Simulation summary

MACE-MPA-0 (machine-learned potential) predicts that the O3 Re1 Sr1 (110) surface [C2/m, #12] (d_slab = 15.6 Å) has a surface energy of 0.8 J m-2. HSE06 hybrid DFT gives the Co1 Ge1 Mn1 (10-10) surface [P-62m, #189] (d_slab = 15.8 Å) (remark: doubtful: it includes the strain energy of another functional's geometry) a surface energy of 1.6 J m-2. r2SCAN meta-GGA predicts that the double perovskite strontium yttrium tantalate (010) surface (d_slab = 11.7 Å) has a surface energy of 1.3 J m-2. DFT (PBEsol) predicts that the O4 Os1 Rb2 (101) surface [I-42m, #121] (d_slab = 10.2 Å) has a surface energy of 0.1 J m-2. r2SCAN meta-GGA predicts that the Co1 Ni2 Zn1 (11-20) surface [R-3m, #166] (d_slab = 7.5 Å) has a surface energy of 2.0 J m-2. PET-OMAD-S (machine-learned potential) gives the (110) surface of In2GaTe3 [I4/mmm] (6.1 Å film) a surface energy of 0.1 J m-2. rSCAN gives the (100) surface of RuPS [P21/c] (16.0 Å film) (remark: doubtful: it includes the strain energy of another functional's geometry) a surface energy of 1.3 J m-2. optB88-vdW predicts that the Ga5 Ir1 Sc3 (10-10) surface [P-62m, #189] (d_slab = 22.8 Å) (remark: doubtful: it includes the strain energy of another functional's geometry) has a surface energy of 1.6 J m-2. DFT (PBEsol) predicts that the K1 Na1 Nb1 O5 Sm1 (100) surface [P4/nmm, #129] (d_slab = 8.5 Å) has a surface energy of 0.8 J m-2. DFT (PBEsol) gives the (11-20) surface of BaSbAs [P3m1] (9.6 Å film) a surface energy of 0.4 J m-2. vdW-DF2 gives the Al2 Co1 Fe4 (0001) surface [R-3m, #166] (d_slab = 5.8 Å) a surface energy of 2.2 J m-2. rev-vdW-DF2 predicts that the Ge1 La1 Rh1 (110) surface [I41md, #109] (d_slab = 4.6 Å) (remark: doubtful: it includes the strain energy of another functional's geometry) has a surface energy of 1.2 J m-2. DFT (PBEsol) gives the (001) surface of Pb2SeTe [I41/amd] (9.4 Å film) a surface energy of 0.3 J m-2. vdW-DF3-opt2 predicts that the (11-20) surface of ZnAl4As4Se [R3m] (6.0 Å film) (remark: doubtful: it includes the strain energy of another functional's geometry) has a surface energy of 0.9 J m-2. PET-OMat-S (machine-learned potential) gives the As1 C2 Ge1 Zr4 (11-20) surface [P-6m2, #187] (d_slab = 6.7 Å) a surface energy of 1.8 J m-2. HSE06 hybrid DFT gives the Pd5 Sn1 (10-10) surface [R32, #155] (d_slab = 5.5 Å) (remark: doubtful: it includes the strain energy of another functional's geometry) a surface energy of 1.5 J m-2.